perovskite lanthanum tungsten nitride by r²SCAN => shear modulus 57 GPa, Young modulus 155 GPa
Ba$_4$Mn$_3$O$_{10}$ [Cmce, no. 64] by r2SCAN+U => shear modulus 57 GPa, Young modulus 145 GPa
Ag$_2$HgSnSe$_3$S [Cm, no. 8] by r2SCAN+rVV10 => shear modulus 11 GPa, Young modulus 31 GPa
MgHf$_3$N$_4$ [I4/mmm, no. 139] by r2SCAN+rVV10 => shear modulus 192 GPa, Young modulus 463 GPa
MgZr$_2$Cu [P4mm, no. 99] by r²SCAN => shear modulus 43 GPa, Young modulus 109 GPa
CaScBi [P4/nmm, no. 129] by r2SCAN+rVV10 => shear modulus 31 GPa, Young modulus 76 GPa
GeSe$_2$ (germanium(IV) selenide) [P4$_2$/nmc, no. 137] by r2SCAN+rVV10 => shear modulus 16 GPa, Young modulus 40 GPa; vs experimental value: GeSe2 (amorphous): shear modulus = 10 GPa, Young's modulus = 27.5 GPa
cubic perovskite BaMoO$_3$ [Pm-3m, no. 221] by PBEsol => shear modulus 98 GPa, Young modulus 253 GPa; vs experimental value: shear modulus = 94 GPa (cubic perovskite)